r²SCAN+rVV10 gives NdH2I [R-3m] a Nd–H nearest-neighbor distance of 2.31 Å and a Nd–I nearest-neighbor distance of 3.20 Å.

r²SCAN gives Y8Si3PS4 [R-3m] an Y–P nearest-neighbor distance of 2.82 Å, an Y–Si nearest-neighbor distance of 2.82 Å and an Y–S nearest-neighbor distance of 2.86 Å.

r²SCAN+rVV10 gives La5Sn2N2 (lanthanum tin nitride) [P4/mmm] a La–N nearest-neighbor distance of 2.40 Å and a La–Sn nearest-neighbor distance of 3.31 Å.

r²SCAN predicts that Ti5Fe4Cu intermetallic [P4/mmm] has a Ti–Fe nearest-neighbor distance of 2.54 Å and a Ti–Cu nearest-neighbor distance of 2.66 Å.

r²SCAN predicts that Nb4W5Mo [P4/mmm] has a W–Mo nearest-neighbor distance of 2.75 Å and a Nb–W nearest-neighbor distance of 2.78 Å.

r²SCAN+U predicts that La3CoAl2O9 (lanthanum cobalt aluminum oxide) [P-3m1] has an Al–O nearest-neighbor distance of 1.88 Å, a Co–O nearest-neighbor distance of 1.90 Å and a La–O nearest-neighbor distance of 2.65 Å.

r²SCAN gives La4Pd3Sn intermetallic [Pmm2] a shortest Pd–Pd distance of 2.96 Å, a La–Pd nearest-neighbor distance of 2.99 Å and a Pd–Sn nearest-neighbor distance of 2.99 Å.

r²SCAN+U gives Ba2LaCu3O6 (barium lanthanum copper oxide) [P4/mmm] a Cu–O nearest-neighbor distance of 1.81 Å, a La–O nearest-neighbor distance of 2.52 Å and a Ba–O nearest-neighbor distance of 2.81 Å.

r²SCAN+rVV10 gives K3NbBr2Cl6 [C2/m] a Nb–Cl nearest-neighbor distance of 2.35 Å and a K–Br nearest-neighbor distance of 3.13 Å.

r²SCAN predicts that UNiZn intermetallic [P-62m] has a Ni–Zn nearest-neighbor distance of 2.53 Å and a U–Ni nearest-neighbor distance of 2.80 Å.

r²SCAN gives Mn2Pt3Cu3 [Pmmm] a shortest Cu–Cu distance of 2.64 Å, a Pt–Cu nearest-neighbor distance of 2.64 Å, a Mn–Cu nearest-neighbor distance of 2.65 Å and a Mn–Pt nearest-neighbor distance of 2.65 Å.

r²SCAN gives Sc2TiPtN (scandium titanium platinum nitride) [P4/mmm] a Ti–N nearest-neighbor distance of 2.01 Å, a Sc–N nearest-neighbor distance of 2.19 Å and a Sc–Pt nearest-neighbor distance of 2.97 Å.